Computed values

| formula | case | method | remark | activation energy offset from hafnium self-diffusion by vacancy hopping (migration energy difference minus vacancy binding energy) [eV] |
|---|---|---|---|---|
| Al on Hf's site in amorphous Hf41Si11N48 | mean over sites | DFT (r2SCAN) | not checked against measurements; a learned potential made the glass; some hops differ from the host atom's; some hops end in hardly any well; sites were chosen for an easy hop of the host's atom | -1.09 |